{"formula": "Rb2SI4", "sg": "I4/mmm", "case": "on the lattice of Rb2SBr4", "xc": "rSCAN", "electron effective mass m* [m_0]": 0.32}
{"formula": "SnAl2SrO6", "sg": "P-3m1", "xc": "r2SCAN+D3(BJ)", "electron effective mass m* [m_0]": 0.43}
{"formula": "C3H9ClSn", "sg": "P2_1/m", "case": "at 1 GPa", "xc": "rVV10", "electron effective mass m* [m_0]": 0.62}
{"formula": "Zr2SrBaO6", "sg": "P4/mmm", "xc": "DFT-PBEsol", "electron effective mass m* [m_0]": 0.48}
{"formula": "Sr4Zr3O10", "sg": "I4/mmm", "case": "+3% uniaxial strain along [100]", "xc": "SCAN", "electron effective mass m* [m_0]": 0.55}
{"formula": "face-centered cubic Ar", "xc": "TASK", "electron effective mass m* [m_0]": 0.62, "measured": "electron mass 0.5 m_e (solid, from Wannier series of Xe impurity, impurity exciton spectra)"}
{"formula": "Ba3Ga2O6", "sg": "R-3c", "xc": "DFT-PBEsol", "electron effective mass m* [m_0]": 0.43}
{"formula": "MgCu2GeTe4", "sg": "I-4", "xc": "hybrid DFT (HSE06)", "electron effective mass m* [m_0]": 0.23}
{"formula": "SnAlAuSe4", "sg": "I-4", "xc": "HISS", "electron effective mass m* [m_0]": 0.18}
{"formula": "NbTaAl2O8", "sg": "Cm", "case": "-1% biaxial strain in the (100) plane", "xc": "revTPSS", "electron effective mass m* [m_0]": 1.49}
{"formula": "WBi2O6", "sg": "Aea2", "case": "-4.5% biaxial strain in the (001) plane, other dimensions held", "xc": "GAM", "remark": "doubtful", "electron effective mass m* [m_0]": 1.92}
{"formula": "AlO", "sg": "Imm2", "case": "-3% biaxial strain in the (010) plane, other dimensions held", "xc": "DFT-PBEsol", "remark": "doubtful", "electron effective mass m* [m_0]": 0.65}
{"formula": "thortveitite-type In2Ge2O7", "xc": "DFT-PBEsol", "electron effective mass m* [m_0]": 0.24}
{"formula": "CdI2-type SiS2", "case": "at 8 GPa", "xc": "r2SCAN-L", "electron effective mass m* [m_0]": 0.35}
{"formula": "MoH3F3", "sg": "R3m", "case": "at 12 GPa", "xc": "DFT (LDA)", "electron effective mass m* [m_0]": 2.44}
{"formula": "delta-GaSe", "sg": "P6_3mc", "case": "+1.5% shear strain between [1-100] and [11-20]", "xc": "GLLB-SC", "electron effective mass m* [m_0]": 0.14, "measured": "unstrained GaSe (hexagonal, P63/mmc): electron mass 1.6 m_e (along c)"}
{"formula": "SnRb2Se2O8", "sg": "R-3m", "xc": "OFR2", "electron effective mass m* [m_0]": 0.59}
{"formula": "SrBaS2O8", "sg": "P-3m1", "xc": "LMBJ", "electron effective mass m* [m_0]": 0.86}
{"formula": "YbLiS2", "sg": "R-3m", "xc": "DFT-PBEsol", "electron effective mass m* [m_0]": 0.41}
{"formula": "Mg2PbSe2Te", "sg": "P3m1", "xc": "SCAN+rVV10", "electron effective mass m* [m_0]": 0.27}
{"formula": "V2Ca3O8", "sg": "C2/m", "case": "-2.25% uniaxial strain along [010]", "xc": "HLE16", "remark": "doubtful", "electron effective mass m* [m_0]": 3.22}
{"formula": "Ga2SeS", "sg": "Cm", "xc": "r2SCAN+D3(BJ)", "electron effective mass m* [m_0]": 0.32}
{"formula": "C10H10Cl4N2Pt", "sg": "C2/m", "case": "at 6 GPa", "xc": "HSE06+D3(BJ)", "electron effective mass m* [m_0]": 1.71}
{"formula": "ScGe2SbTe5", "sg": "P3m1", "case": "at 2 GPa", "xc": "hybrid DFT (HSE06)", "electron effective mass m* [m_0]": 0.29}